Simulation summary

According to vdW-DF2, Mg₆S₅Se [C2/m] has a volume of 19.1 Å³ per atom.

At the PBEsol level, CsNaOsO₄ [I-4] (+2% uniaxial strain along [001]) shows a volume of 23.2 Å³ per atom.

At the r2SCAN level, IrIn₆O₁₂ [R-3] (-0.5% uniaxial strain along [0001]) shows a volume of 12.3 Å³ per atom.

According to PBEsol, Cs4HfO4 [C2/m] has a volume of 25.0 Å³ per atom.